Calculated properties

We ran r²SCAN on Al3B4CaO12 (R32) and found that its other spins edge below the valence band top is 0.16 eV and its other spins edge above the conduction band bottom is 6.93 eV.

We ran r2SCAN+U on F6Fr2RbV (R-3m) and found that its other spins edge below the valence band top is 3.54 eV and its other spins edge above the conduction band bottom is 1.22 eV.

We ran r2SCAN+U on Cu2MnO48P12Zr8 (P-1) and found that its other spins edge below the valence band top is 0.00 eV and its other spins edge above the conduction band bottom is 0.30 eV.

We ran r2SCAN+U on Fe3NbO24P6V2 (R3) and found that its other spins edge below the valence band top is 0.32 eV and its other spins edge above the conduction band bottom is 0.22 eV.